Simulation summary

Compound; Symmetry; System; Method; Remark; Result
niobium dioxide; I4_1/a; p-type carriers; r2SCAN+SOC; The undoped crystal's own electrons and holes change the coefficient by 10 μV/K or more up to 10¹⁹ per cm³ at 600 K and up to 10²⁰ at 900 K, and the second set's often at heavier doping and lower temperature too. Those values, of which some even have their sign reversed, hang on the gap, and on giving electrons and holes the same relaxation time. r2SCAN usually makes a gap too narrow. HSE06 gives these bands a gap of 1.27 eV; "Seebeck coefficient at 600 K and a carrier concentration of 1e+18 cm⁻³ -320 μV K⁻¹; Seebeck coefficient at 600 K and a carrier concentration of 1e+19 cm⁻³ 183 μV K⁻¹; Seebeck coefficient at 600 K and a carrier concentration of 1e+20 cm⁻³ 396 μV K⁻¹; Seebeck coefficient at 600 K and a carrier concentration of 1e+21 cm⁻³ 208 μV K⁻¹"
copper pyroarsenate; C2/m; -; r²SCAN; -; magnetic moment 0.00 Bohr magnetons per atom